| Crystal | Space group | Functional | Result |
|---|---|---|---|
| La3Mg4Pd4 | Immm | r2SCAN meta-GGA | absorption of a small sphere in water (400 to 700 nm) 23 μm²/μm³; absorption of a small sphere in water (700 to 1350 nm) 5.0 μm²/μm³ |
| TiMnGa5 | P4/mmm | r2SCAN meta-GGA | volume 15.7 Å³/atom |